PBEsol predicts that Y on Nb's site at the 1/2⟨111⟩ screw dislocation in Nb (Im-3m) (Burgers vector 1/2⟨111⟩, line along ⟨111⟩, one defect per 8.5 Å of line) has a d_NN(Y) in the bulk of 2.94 Å and a q_Löwdin(Y), bulk of -0.27 e.
r2SCAN predicts that an extra Y atom in amorphous La2O3 (charge +3, mean over cells' lowest sites) (remark: this method missed its lab check; a learned potential made the glass) has a nearest-neighbor distance of Y of 2.20 Å.